DFT results

| crystal | space group | functional | remark | result |
|---|---|---|---|---|
| CuMoO₄ (copper molybdate) | C2/c | r2SCAN+U | - | max. atomic moment 0.65 μB; volume magnetization μ_0M 0.00 T; lowest energy among non-FM spin configurations, referenced to FM -2 meV per magnetic atom |
| PaPtSn | F-43m | DFT (r2SCAN) | the magnetic order is undecided | max. atomic moment 0.78 μB; volume magnetization μ_0M 0.16 T; absolute value of the spin polarization at E_F 94 %; lowest energy among non-FM spin configurations, referenced to FM 0.0 meV per magnetic atom |